First-principles data

Rb3KU2Se6 (space group C2/m)
functional: r2SCAN+rVV10
shortest U–Se bond length: 2.68 angstrom
shortest K–Se bond length: 3.21 angstrom
shortest Rb–Se bond length: 3.30 angstrom

ScRh4CuIn2 (space group P4/mmm)
functional: DFT-r2SCAN
shortest Rh–Cu bond length: 2.69 angstrom
shortest Rh–In bond length: 2.69 angstrom
shortest Sc–Rh bond length: 2.75 angstrom

C7H5CuN6S (space group P21/c)
functional: r2SCAN+rVV10
shortest N–H bond length: 1.04 angstrom
shortest C–H bond length: 1.08 angstrom
shortest C–N bond length: 1.18 angstrom
N–N nearest-neighbor distance: 1.32 angstrom
C–C nearest-neighbor distance: 1.37 angstrom
shortest C–S bond length: 1.64 angstrom

MgAu(SeO3)2 (space group C2/m)
functional: DFT-r2SCAN
shortest Se–O bond length: 1.64 angstrom
shortest Mg–O bond length: 2.03 angstrom
shortest Au–O bond length: 2.16 angstrom

VPd9In2 (space group P4/mmm)
functional: DFT-r2SCAN
Pd–Pd nearest-neighbor distance: 2.71 angstrom
shortest V–Pd bond length: 2.71 angstrom
shortest Pd–In bond length: 2.79 angstrom

Sc6PdAu5 (space group Cmmm)
functional: DFT-r2SCAN
shortest Sc–Au bond length: 2.82 angstrom
shortest Sc–Pd bond length: 2.90 angstrom

PbTaSe2 (space group P-6m2)
functional: DFT-r2SCAN
shortest Ta–Se bond length: 2.59 angstrom
shortest Pb–Se bond length: 3.06 angstrom

Ca2Cu3Si2 (space group C2/m)
functional: DFT-r2SCAN
shortest Cu–Si bond length: 2.42 angstrom
shortest Ca–Si bond length: 3.03 angstrom

LiCe3S4 (space group Pm-3m)
functional: DFT-r2SCAN
shortest Ce–S bond length: 2.87 angstrom
shortest Li–S bond length: 2.87 angstrom

Hf3Fe8In (space group R3m)
functional: DFT-r2SCAN
Fe–Fe nearest-neighbor distance: 2.47 angstrom
shortest Hf–Fe bond length: 2.88 angstrom
shortest Fe–In bond length: 2.91 angstrom

beta-Cu7PSe6
functional: DFT-r2SCAN
shortest P–Se bond length: 2.21 angstrom
shortest Cu–Se bond length: 2.25 angstrom

Ag3PdCl7 (space group Cm)
functional: r2SCAN+rVV10
shortest Pd–Cl bond length: 2.32 angstrom
shortest Ag–Cl bond length: 2.52 angstrom

C4H10Cl2CuN2O4 (space group C2/c)
functional: r2SCAN+rVV10
shortest H–O bond length: 0.99 angstrom
shortest N–H bond length: 1.03 angstrom
shortest H–C bond length: 1.09 angstrom
shortest C–O bond length: 1.25 angstrom
shortest Cu–O bond length: 1.95 angstrom
shortest H–Cl bond length: 2.13 angstrom

CsDyTe4 (space group P4/nbm)
functional: r2SCAN+rVV10
Te–Te nearest-neighbor distance: 2.80 angstrom
shortest Dy–Te bond length: 3.19 angstrom
shortest Cs–Te bond length: 3.90 angstrom

Pa2CmO6 (space group P-3m1)
functional: DFT-r2SCAN
shortest Pa–O bond length: 2.18 angstrom
Cm–O nearest-neighbor distance: 2.43 angstrom

KBSe4 (space group C2/c)
functional: r2SCAN+rVV10
shortest B–Se bond length: 2.03 angstrom
shortest K–Se bond length: 3.30 angstrom

Tl3BiTe (space group P21/m)
functional: r2SCAN+rVV10
Bi–Bi nearest-neighbor distance: 3.09 angstrom
shortest Tl–Te bond length: 3.17 angstrom
shortest Tl–Bi bond length: 3.28 angstrom

CeNiSn2 (space group Cmcm)
functional: DFT-r2SCAN
shortest Ni–Sn bond length: 2.46 angstrom
shortest Ce–Sn bond length: 3.37 angstrom

MgPd2Al (space group P4/mmm)
functional: DFT-r2SCAN
shortest Mg–Pd bond length: 2.68 angstrom
shortest Pd–Al bond length: 2.68 angstrom

C4H4BrCuO4PS (space group P21/c)
functional: r2SCAN+rVV10
shortest C–Br bond length: 1.89 angstrom

Ca3Au8Bi (space group P3m1)
functional: DFT-r2SCAN
Au–Au nearest-neighbor distance: 2.76 angstrom
shortest Ca–Au bond length: 3.16 angstrom
shortest Au–Bi bond length: 3.27 angstrom

CsCdInAs2 (space group C2/m)
functional: r2SCAN+rVV10
shortest In–As bond length: 2.64 angstrom
shortest Cd–As bond length: 2.67 angstrom
shortest Cs–As bond length: 3.65 angstrom

RbPb2BiCl8 (space group P2/m)
functional: r2SCAN+rVV10
shortest Bi–Cl bond length: 2.71 angstrom
shortest Pb–Cl bond length: 2.81 angstrom
shortest Rb–Cl bond length: 3.14 angstrom

LaAuIn4 (space group Cmcm)
functional: DFT-r2SCAN
shortest Au–In bond length: 2.76 angstrom
In–In nearest-neighbor distance: 3.06 angstrom
shortest La–In bond length: 3.20 angstrom